Calculated properties

| formula | space group | system | method | remark | result |
|---|---|---|---|---|---|
| hydroxylated wurtzite ZnO(0001) (5.6 bridging OH/nm²) | - | band of the bend of OH bonded to three Zn (the lower in wavenumber of 2 such; one mode per cell) at the reacting site before the step O-H* + SiMe3(NMe2) → O-SiMe3* + HNMe2, 1.1 nm² per periodic cell | DFT-PBEsol | not checked against measurements; the slab has an unscreened polarization field; less sure, as it couples to atoms that were held; rough, from few k-points | total in-plane IR intensity per cell (both components added) 280 km/mol |
| the gas-phase protolysis WCl6 + N2H4 → W(NH2NH)Cl5 + HCl | - | - | CCSD(T)//ωB97X-D3(BJ) | the same calculation in ωB97M-V missed its lab check on activation energies; its basis overbinds saddles with such heavy atoms, so the barrier is probably too low | ΔH‡(298 K) relative to separated reactants on the singlet surface 43.1 kJ mol⁻¹ |
| reaction in which peracetic acid oxidizes the Ge–Sn bond of the GeSn model cluster GeH₂(OH)–SnH₃ in water | - | single-step oxidation in 1 M etchant, 3 extra water molecules treated explicitly | ωB97M-V/C-PCM//B3LYP-D4 | this method missed its lab check; the change with temperature is unreliable; B3LYP-D4 and ωB97M-V disagree, so the saddle may be misplaced; probably too high, as this functional overestimates saddles with a long O-O bond | log10 of the reaction rate per bond in 1/s from the Eyring equation at 80 °C with 1 M etchant -7.2 |
| molybdenite (moly disulfide) | P6₃/mmc, hexagonal | O–Ta defect pair (O(S)–Ta(Mo)), 2H polytype, at the measured lattice, charge -1, Cs symmetry, local vibrational mode: the 3rd highest of 3 | DFT-r2SCAN | may lie within the host's longitudinal optical band | mode kinetic energy fraction on the defect O 0.87; kinetic energy fraction of the mode localized on the larger contributor of the 2 Mo neighbors at 2.08 Å from the defect O 0.05; squared amplitude of the normalised mass-weighted eigenvector on a Mo atom 2.08 Å from the defect O, smaller of 2 such values 0.05; angle between the c axis and the displacement of the defect O atom 90 degrees |
| GaAs | F-43m | Te on As's site at the As core of the 30° Shockley partial, Burgers vector 1/6⟨112⟩, line along ⟨110⟩, glide plane (111), core structure: glide set, with its core atoms paired along the line, one defect per 16.0 Å of line | HSE06 on r2SCAN geometries | the same calculation in r2SCAN missed its lab check in Si; the core shifts or is rebuilt, so it depends on the defects' spacing; includes the potential of a charged line, which depends on the cell | binding energy to the dislocation (positive = attractive) at a Fermi level 0.12 eV above the VBM 0.03 eV; binding energy to the dislocation (positive = attractive) at a Fermi level 0.93 eV above the VBM 0.89 eV |
| F-terminated α-cristobalite SiO₂(101) (4.9 F nm⁻²) | - | etch step (*O)2SiF2 + CF2(g) → (*O)SiF2-CF2-*O (CF2 inserting into the Si-O back bond; once the site has reacted with 1 HF), A_cell = 1.63 nm² | transition-state theory on HSE06-D3(BJ)//r2SCAN+rVV10 with a CCSD(T) cluster correction | r2SCAN+rVV10 missed its lab check on barriers | log₁₀[r(1 Torr, 25 °C)/s⁻¹] for reaction from the gas phase (r per free site) -12.0; log₁₀[r(1 Torr, 250 °C)/s⁻¹] for reaction from the gas phase (r per free site) -6.6; log₁₀[r(1 Torr, 600 °C)/s⁻¹] for reaction from the gas phase (r per free site) -3.6; log10 of the rate constant in s⁻¹ for reaction from the adsorbed state at 25 °C -4.2; log10 of the rate constant in s⁻¹ for reaction from the adsorbed state at 250 °C 2.1 |
| one tantalum atom on an unsupported 1H-WSe₂ monolayer with two neighbouring columns of selenium removed | - | - | r2SCAN+rVV10 | this method missed its lab check | adsorption energy at the most stable site, relative to the isolated atom (positive = bound) 7.20 eV; transition-state energy for penetration relative to the free atom -5.91 eV; adsorption energy at the most stable site relative to bulk Ta, negative if more stable than the bulk 1.11 eV; saddle-point energy for Ta permeation through the sheet, relative to bulk Ta 2.39 eV; relative energy of the deepest site (zero: adatom on pristine sheet) -5.21 eV; energy difference between the penetration transition state and an adatom on the pristine sheet, positive if the transition state is higher -3.92 eV |
| amorphous InGaZnO₄ | - | O atom (bonded to 1 In and 1 Ga; 3.37 Å from the defect) at interstitial H (charge -1; as H on metal; nearest metals Zn at 1.7 Å, Zn at 1.7 Å, Ga at 2.8 Å, Zn at 3.4 Å and Ga at 3.5 Å) | HSE06 on r2SCAN geometries | such values missed their lab check; a learned potential made the glass; usually not the lowest form at this charge; includes a lasting rearrangement of the glass | nuclear quadrupole coupling constant C_Q of ¹⁷O -5.98 MHz |
| originally pristine β-phase Si₃N₄(101̄0) surface that has adsorbed 2.3 HCl per square nanometer | - | reaction HCl(g) → HCl(surface, split or whole), 1.32 nm² slab cell | RPA@PBEsol//r2SCAN+rVV10 | not checked against measurements; a rebuilt layer, which a real surface needn't reach | integral reaction energy at this coverage, averaged from zero coverage -4.22 eV |
| Li-Au-Sn compound LiAuSn | P6₃/mmc, hexagonal | r2SCAN lattice parameters and atomic positions | r2SCAN + spin-orbit coupling | - | average Fermi velocity 10.7 ×10⁵ m/s |
| a-InGaO (In:Ga = 3:1) | - | In atom (with a share of the trapped electrons; neighbours O at 2.12, 2.13, 2.27, 2.48 and 2.52 Å; nearest metal In at 2.98 Å; 3.8 Å from the defect) at interstitial H (charge -1; as a hydroxyl; nearest metals In at 2.6 Å, In at 2.8 Å, In at 2.8 Å, In at 2.9 Å and Ga at 3.0 Å) | HSE06 on r2SCAN geometries | such values missed their lab check, which had only other elements; a learned potential made the glass; the structure isn't a minimum in HSE06; it may ionize in a larger cell; metals trap two of the electrons, and in HSE06 such forms are almost never as stable as charge +1; includes a lasting rearrangement of the glass; the sign means little, as η is near 1 | ¹¹⁵In quadrupolar coupling constant C_Q 240 MHz; ηQ 0.88 |
| Zn+Mo co-substituted rocksalt GaN (cation-site fractions: 6.25% Zn, 2.08% Mo) | - | fully relaxed Ga₄₄Zn₃MoN₄₈ supercell, one special quasi-random structure | DFT-r2SCAN | not checked against measurements | cell length a 4.234 Å |
| rutile GeO2 | P42/mnm | interstitial C, in the lowest form on its migration path | DFT-HSE06 | not checked against measurements | relaxation volume in charge state +4 with the Fermi level at the valence band maximum 16.5 Å3; Ω_rel for q = +4 with EF at the conduction-band minimum 50.3 Å3 |
| Si (elemental silicon) | Fd3̄m, cubic | ordered alloy formed by replacing 1 out of every 8 Si atoms with B, neutral Si₇B supercell, space group P4̄3m, uniaxial tension along [111], all other stress components relaxed | DFT-r2SCAN | - | lateral strain normal to both the tensile axis and [11̄0] at 1% elongation -0.3 %; lateral strain normal to both the tensile axis and [11̄0] at 2.5% elongation -0.6 %; lateral strain normal to both the tensile axis and [11̄0] at 5% elongation -1.3 %; lateral strain normal to both the tensile axis and [11̄0] at 7.5% elongation -1.8 %; lateral strain normal to both the tensile axis and [11̄0] at 10% elongation -2.1 %; lateral strain normal to both the tensile axis and [11̄0] at 12.5% elongation -2.4 % |
| amorphous multicomponent oxide with In, Ga and Zn cations in a mole ratio of 4:2:3 | - | O atom (neighbours In at 2.11 Å (which has 5 O), In at 2.14 Å (6 O), In at 2.18 Å (5 O); 2.56 Å from the defect) at an O vacancy (charge +2; the missing O was bonded to 1 In, 2 Ga and 1 Zn; nearest metals In at 2.2 Å, Ga at 2.2 Å, Ga at 2.4 Å, Zn at 3.1 Å and Ga at 3.2 Å) | r2SCAN ΔSCF | not checked against measurements; a learned potential made the glass; the structure isn't a minimum in HSE06; without the cell's charged background, about 0.2 eV higher per unit of positive charge | O 1s core-level binding energy shift relative to the O average in the defect-free film 0.10 eV |
| SiH₂(NH₂)₂ → SiH₂(NH₂) + NH₂ (gas phase) | - | - | PBE0-D3(BJ)//ωB97X-D3(BJ) | not checked against measurements | bond strength (BDE, 0 K) 4.36 eV |
| gaseous MoI5⁻ | - | triplet, anion of: molybdenum pentaiodide | ωB97X-D3(BJ) | - | stockholder (Hirshfeld) charge on Mo 0.30 e; min. signed Hirshfeld charge on one I atom -0.35 e; highest net charge on an individual iodine atom from Hirshfeld population analysis -0.20 e; Hirshfeld spin on Mo 1.70; least positive Hirshfeld spin population of any iodine atom 0.02; most positive spin population of an individual iodine atom from Hirshfeld analysis 0.12 |
| amorphous multicomponent oxide with In, Ga and Zn cations in a mole ratio of 2:1:1 | - | metal with a share of the trapped electrons at an O vacancy (charge 0) | HSE06 ΔSCF on r2SCAN geometries | not checked against measurements; a learned potential made the glass; some sites may ionize in a larger cell | Ga 2p BE shift vs. the defect-free film's Ga mean (average of 16 Ga sites) -0.28 eV; lower end of the range of Ga 2p binding-energy shifts ΔEb at 16 Ga sites (zero at the Ga mean of the film without defects) -0.59 eV; Ga 2p BE shift vs. the defect-free film's Ga mean (highest of 16 sites occupied by Ga) 0.09 eV; 1σ width of the Ga 2p core-level shift (CLS) distribution for the 16 sites where that species is Ga 0.20 eV; Zn 2p BE shift vs. the defect-free film's Zn mean (average of 5 Zn sites) 0.18 eV; lower end of the range of Zn 2p binding-energy shifts ΔEb at 5 Zn sites (zero at the Zn mean of the film without defects) -0.19 eV |
| gaseous Zr(NMe2)4(py) | - | py: pyridine | PBE0-D3(BJ) | - | permanent dipole moment 5.02 D; highest occupied molecular orbital (HOMO) energy -5.05 eV; calculated energy difference between the LUMO and the HOMO 3.57 eV; ZPE 1089.1 kJ mol⁻¹; S°(298 K) 726 J/(mol K); harmonic wavenumber of the most intense infrared absorption 2945 1/cm |
| a-InGaO (In:Ga = 1:5) | - | O atom (bonded to 3 Ga; 2.93 Å from the defect) at an O vacancy (charge 0; the missing O was bonded to 1 In and 2 Ga; nearest metals In at 1.5 Å, Ga at 1.8 Å, Ga at 2.5 Å, Ga at 3.4 Å and Ga at 3.7 Å) | DFT-r2SCAN | such values missed their lab check; a learned potential made the glass | nuclear quadrupole coupling constant C_Q of ¹⁷O 5.13 MHz; ηQ 0.47 |
| germanium-I | - | Ni in an interstitial position, neutral charge state | r2SCAN + T-matrix and Boltzmann transport | this method missed its lab check; rough, as an atom is too loosely held to be harmonic | 300 K lattice thermal conductivity at a defect density of 1E17 cm-3 60.3 W/m-K; lattice thermal conductivity at room temperature for a defect concentration of 1 × 10¹⁸ cm⁻³ 59.9 W/m-K; phonon contribution to the thermal conductivity at room temperature with 1 × 10¹⁹ defects per cm³ 56.1 W/m-K; κL at room temperature with 1 × 10²⁰ defects/cm³ 41.2 W/m-K; lattice part of the thermal conductivity at room temperature with 1 × 10²¹ defects per cm³ 21.4 W/m-K |
| interstitial In in amorphous Al₂O₃ | - | in the 0 charge state, mean over the most stable site of each cell | DD-PBE0 on r2SCAN geometries | not checked against measurements; a learned potential made the glass | solution energy relative to a free In atom 0.76 eV |
| hydrogenated amorphous silicon carbonitride (SiCN:H) with 39% H (modelled as Si36N22C28H54) | - | one H2 molecule, at one cell's bottleneck, centred 2.03 Å from the nearest atom of the undisturbed glass, closest contact H to H 2.22 Å | r2SCAN on r2SCAN+rVV10 geometries | not checked against measurements; the glass is a bond-switching model | percolation barrier for permeation through the glass, measured from the free gas 0.12 eV; diffusion barrier (highest point on the lowest-barrier path through the glass, relative to the lowest-energy site) 0.15 eV |
| adsorbed CHC on Mo(110) with preadsorbed O at 14.3 atoms/nm² | - | slab cell with a surface area of 1.12 nm² | RPBE//rev-vdW-DF2 | the same calculation in rev-vdW-DF2 missed its lab check on clean surfaces; the surface itself rearranges; the layer rearranges into a higher form than its reference, and a lower one may exist; the search may have missed a lower arrangement of the layer | ΔEf [CH₄(g)/H₂(g) reference] 6.70 eV; change in adsorption energy relative to the clean surface (positive = weaker binding) 4.99 eV |